Simulation summary

LiS (dilithium disulfide) [P6_3/mmc], ε_biax = +1.5% in the (0001) plane / r2SCAN / directional harmonic mean hole mass ⟨1/mh*⟩⁻¹ 0.916 m₀ / strain energy Es 2.279 meV/atom / average in-plane normal stress (+ tensile, − compressive) 1.597 GPa
Mo1 O12 W3 [I4mm], at 6 GPa / HSE06 (remark: doubtful) / directional harmonic mean hole mass ⟨1/mh*⟩⁻¹ 1.506 m₀